Simulation summary

Task: estimate the sX-LDA result for the (11-20) surface of NaCd4P3 (R-3m) (4.3 Å film).
Answer: ionization potential 3.87 eV

Q: What does hybrid DFT (HSE06) give for titanium-site hafnium (next to 2 Ge, 2 Mo, 3 Si and 4 Ti) in monoclinic Ti5Mo5Ge3Si3 (Cm) (on 1 of 10 sublattice sites)?
A: The ΔE_sub is 0.22 eV.

Task: estimate the DFT (r2SCAN) result for a monoclinic ordered In2S1.5Se1.5(100) slab (C2) (film 4.9 angstroms in thickness).
Answer: ionization potential 6.25 eV

Task: estimate the hybrid DFT (HSE06) result for a neutral Y-on-Mg antisite in MgY2S4 (Cmc21) (28-atom cell).
Answer: calculated largest Eg near the Fermi energy 1.756 eV and calculated highest occupied to lowest unoccupied eigenvalue gap 0.000 eV
In the lab, undoped MgY2S4 (monoclinic) shows a band gap of 2.38 eV.

Q: What does hybrid DFT (HSE06) give for a monoclinic MgLa2Co2(100) slab (C2/m) (film 8.7 angstroms in thickness) (remark: doubtful: it includes the strain energy of another functional's geometry)?
A: The surface formation energy is 0.83 J/m^2.

Task: estimate the DFT (r2SCAN) result for selenium-site sulfur (site 3 of 4) in triclinic RbSb2Se4 (P-1) (on 1 of 24 sublattice sites).
Answer: ΔE_sub -0.10 eV

Task: estimate the vdW-DF2 result for Sn substituting for Al (next to 12 Ag) in Ag7Al3 (P-1) (1 in 9) (remark: doubtful: it includes the strain energy of another functional's geometry).
Answer: ΔE_sub 0.64 eV

Q: What does hybrid DFT (HSE06) give for an orthorhombic K3F2Br(100) slab (Immm) (film 10.7 angstroms in thickness)?
A: The calculated E_gap is 4.56 eV.

Q: What does PET-MAD-S 1.6 (machine-learned potential) give for MoRh6Ge (P4/mmm)?
A: The mean atomic volume is 13.9 Å³ per atom.

Q: What does DFT (PBEsol) give for orthorhombic WTlO4 (Cmmm)?
A: The optical reflectance for 589 nm light is 24.52 %, the n(589 nm) is 2.623, the optical constant k at λ = 589 nm is 0.879, the n(193 nm) is 1.405 and the optical constant k at λ = 193 nm is 1.037.

Task: estimate the SOGGA result for the (100) surface of beta-RbCrCl3 (C2/m) (12.0 Å film) (remark: not the ground state).
Answer: maximum atom-resolved spin moment 3.630 μB

Task: estimate the r2SCAN+D3(BJ)-ATM result for monoclinic ordered Sc0.375In0.375Ga0.25N (P2/m).
Answer: calculated largest Eg near the Fermi energy 1.796 eV and calculated highest occupied to lowest unoccupied eigenvalue gap 1.796 eV

Q: What does DFT (PBEsol) give for the (110) surface of Ga2GeSe (I-42d) (10.1 Å film)?
A: The ionization potential is 4.81 eV.

Q: What does AM05 give for arsenic-site selenium in luzonite (Cu3AsS4) (on 1 of 4 sublattice sites) (remark: doubtful: it includes the strain energy of another functional's geometry)?
A: The ΔE_sub is 1.33 eV.

Task: estimate the MS1 result for rhombohedral LaYGeSe (R3m) (remark: doubtful: it includes the strain energy of another functional's geometry).
Answer: formation enthalpy -1.49 eV atom⁻¹

Task: estimate the vdW-DF-cx result for a monoclinic CaMg3Zn(001) slab (P21/m) (film 7.8 angstroms in thickness).
Answer: calculated E_gap 0.00 eV